As measured, undoped BaTa2O6 (orthorhombic) has a band gap of 4.1 eV. A neutral vacant oxygen site (6-fold site) in barium metatantalate [P4/mmm, No. 123] (36-atom simulation cell) was studied in DD-r2SCANH (remark: doubtful: the moment doesn't fit the electron count, so bands are partly filled on this k-mesh), where its calculated widest gap near the Fermi level equals 2.776 eV, its calculated gap between filled and empty levels equals 0.000 eV, its net spin moment of the cell equals 1 μB and its largest spin moment on one atom equals 0.068 μB. Within r2SCAN+D3(BJ), substitutional chlorine on the selenium site (site 2 of 5) in Ga₇AlTe₃Se₅ [P3m1, No. 156] (1 out of 15) is found to have a substitution energy of 1.3 eV.